Calculated properties

## Pb2TcO4 (I4/mmm, No. 139)
OFR2 results
remark: doubtful: it includes the strain energy of another functional's geometry
enthalpy of formation: -1.27 eV atom⁻¹

## TaCo (Immm, No. 71)
PBEsol results
enthalpy of formation: -0.20 eV atom⁻¹

## In7P4As3 (R3m, No. 160), R3m ordering, 14% unlike pairs
HSE06 results
enthalpy of formation: -0.34 eV atom⁻¹

## Zr6AgAu (Pm-3, No. 200)
PBEsol results
enthalpy of formation: -0.23 eV atom⁻¹